{"compound": "gaseous c-C5F8", "system": "name: octafluorocyclopentene", "method": "binary-encounter-Bethe (BEB) theory on Hartree-Fock orbitals with an ωB97M-V threshold", "remark": "not checked against measurements", "total electron-impact ionization cross section at 100 eV [Å²]": 13.4, "total electron-impact ionization cross section at 200 eV [Å²]": 12.6, "total electron-impact ionization cross section at 500 eV [Å²]": 8.53, "total electron-impact ionization cross section at 1000 eV [Å²]": 5.49}
{"compound": "OH-terminated amorphous SiO2 (4.1 OH nm⁻²)", "system": "band of the bend of OH bonded to Si (mixed with the Si-O stretch of OH bonded to Si; motion of the slab's own bonds; the lower in wavenumber of 2 such; one mode per cell) at the reacting site before the step O-H* + SiCl4 → O-SiCl3* + HCl, A_cell = 1.5 nm²", "method": "PBEsol", "remark": "such values missed their lab check in r2SCAN+rVV10; one small patch, and a learned potential made the glass; less sure, as it couples to atoms that were held", "harmonic wavenumber [cm-1]": 812}
{"compound": "gaseous Ti(CH3)F3", "method": "ωB97X-D3(BJ)", "dipole moment [D]": 1.60}
{"compound": "Co(PF3)3 adsorbate on the Al/Co-terminated CoAl(110) facet", "method": "rev-vdW-DF2", "remark": "this method missed its lab check; some starts fell apart, so it may be short-lived", "formation energy (against Co(s), HF(g), PH3(g) and H2(g)) [eV]": -7.34}